DFT results

non-crystalline SiO2 with 4.1 surface OH groups per square nanometer, reaction [C4H9O3P]H* + RuCp2 → [C4H9O3P]Ru(C5H5)* + CpH (RuCp2 = bis(cyclopentadienyl)ruthenium) at a full inhibitor layer of butylphosphonic acid (bound by BuPO3H2 + OH* → PC4H10O3* + H2O; 3.4 per nm²), less one molecule per cell,, simulation cell cross-section 1.45 nm² by rev-vdW-DF2//r²SCAN+rVV10 (remark: not checked against measurements; one patch of a glass that a learned potential made; the slab has a lower form) → ΔE‡ relative to the separated reactants 1.34 eV, energy barrier with respect to the adsorbed state 2.21 eV, reaction energy from the separated reactants to the adsorbed products 0.15 eV, ΔE_rxn (separated reactants → separated products) 1.73 eV